compound, case, method, remark, result
InGaZnO4 in a low-density amorphous state at 5.53 g/cm³, "Ga atom (bonded to 4 O at 1.82 to 1.89 Å), pristine structure from quench run 5", r2SCAN with semicore states, such values missed their lab check; a learned potential made the glass, ⁷¹Ga quadrupolar coupling constant C_Q 15.8 MHz
amorphous In-Ga-Zn-O (In:Ga:Zn = 1:3:2), "Ga atom (bonded to 4 O; 3.62 Å from the defect) at interstitial H (charge -1; as a hydroxyl; nearest metals Zn at 2.4 Å, In at 2.7 Å, Ga at 2.7 Å, Zn at 2.7 Å and In at 2.8 Å)", r²SCAN, "such values missed their lab check; a learned potential made the glass; metals trap two of the electrons, and in HSE06 such forms are almost never as stable as charge +1; includes a lasting rearrangement of the glass", ⁷¹Ga quadrupolar coupling constant C_Q 10.1 MHz; electric-field-gradient (EFG) asymmetry η 0.78
amorphous Ga2O3, "Ga atom (bonded to 4 O; 2.87 Å from the defect) at interstitial H (charge -1; as H on metal; nearest metals Ga at 1.6 Å, Ga at 2.4 Å, Ga at 2.6 Å, Ga at 2.9 Å and Ga at 2.9 Å)", HSE06 on r2SCAN geometries, such values missed their lab check; a learned potential made the glass; the structure isn't a minimum in HSE06; usually not the lowest form at this charge, ⁷¹Ga quadrupolar coupling constant C_Q 18.1 MHz